Calculated properties

amorphous Ga-Zn oxide (Ga:Zn = 1:5), O atom (bonded to 4 Zn at 1.90 to 1.99 Å), defect-free, quenched sample 7
functional: HSE06 on r2SCAN geometries
remark: such values missed their lab check; a learned potential made the glass
quadrupole coupling C_Q of ¹⁷O: 2.44 MHz

gas-phase reaction Ga(CH₃O)₂(CH₃) + CH₃OH → Ga(CH₃O)₃ + CH₄
functional: transition-state theory with Eckart tunneling on ωB97M-V//ωB97X-D3(BJ)
remark: this method missed its lab check on rates
log10 of the rate constant in cm³ molecule⁻¹ s⁻¹ (100 °C, high-pressure limit): -23.7
log10 of the rate constant in cm³ molecule⁻¹ s⁻¹ (200 °C, high-pressure limit): -21.9
log10 of the rate constant in cm³ molecule⁻¹ s⁻¹ (300 °C, high-pressure limit): -20.7
log10 of the rate constant in cm³ molecule⁻¹ s⁻¹ (400 °C, high-pressure limit): -19.7

fluorinated bixbyite Y₂O₃(111) surface (3.1 bridging F/nm²), surface O atom (bonded to 3 Y, and to Mo of the adsorbate; 0.2 Å below the adsorbate-free surface's top heavy atom) beside reacted MoO2Cl2 (split into ClMoO2 (on O and Y) and Cl (on Y)), at a coverage of 0.52/nm²
functional: r2SCAN ΔSCF on r2SCAN+rVV10 geometries
remark: its lab check passed, but had no case like this; other products may be lower
core-level O 1s binding energy (from the vacuum level of the adsorbate-free surface, calibrated to one measured line): 536.53 eV
core-level O 1s binding-energy shift (relative to the substrate's own line): 2.56 eV
initial-state part of the O 1s shift (relative to the substrate's own line): 2.55 eV
final-state (screening) part of the O 1s shift (relative to the substrate's own line): 0.01 eV

clean GaAs(110) slab, N atom (bonded to 2 C and Zr; one of 2 alike) of intact adsorbed Zr(NMe2)4, at a coverage of 0.74/nm²
functional: HSE06 ΔSCF on r2SCAN+rVV10 geometries
remark: not checked against measurements
core-level N 1s binding-energy shift (relative to N bonded to 2 C and Zr in gaseous Zr(NMe2)4): 0.32 eV

amorphous In-Ga-Zn-O (In:Ga:Zn = 2:1:1), Zn atom (bonded to 4 O; 3.81 Å from the defect) at an O vacancy (charge 0; the missing O was bonded to 3 In and 1 Zn; nearest metals Zn at 1.5 Å, In at 2.1 Å, In at 2.1 Å, In at 2.6 Å and In at 3.5 Å)
functional: LAK on r2SCAN geometries
remark: such values missed their lab check; a learned potential made the glass; it may ionize in a larger cell
quadrupole coupling C_Q of ⁶⁷Zn: 21.2 MHz

gas-phase abstraction Ir(EtCp)(CO)2 + Cl → Ir(cyclo[C(CH2CH2)CHCHCHCH])(CO)2 + HCl
functional: transition-state theory with Eckart tunneling on ωB97M-V//ωB97X-D3(BJ)
remark: not checked against measurements; the pair may be trapped as a complex
log10 of the rate constant in cm³ molecule⁻¹ s⁻¹ (100 °C, high-pressure limit): -10.7
log10 of the rate constant in cm³ molecule⁻¹ s⁻¹ (200 °C, high-pressure limit): -10.9
log10 of the rate constant in cm³ molecule⁻¹ s⁻¹ (300 °C, high-pressure limit): -11.1
log10 of the rate constant in cm³ molecule⁻¹ s⁻¹ (400 °C, high-pressure limit): -11.2

additional ruthenium atom in the amorphous Sc₂O₃ matrix, total charge +3, EF halfway between the band edges, sample mean over cells with the metal at each cell's lowest-energy site
functional: r2SCAN+rVV10 on r2SCAN geometries
remark: not checked against measurements; a learned potential made the glass
solution energy (against bulk Ru): 2.72 eV
solution energy (against a free Ru atom): -3.95 eV

zinc-blende ZnS, F interstitial defect
functional: r2SCAN with HSE06 band edges
remark: a lower state may be missing
highest stable charge: 1 e
lowest stable charge: -1 e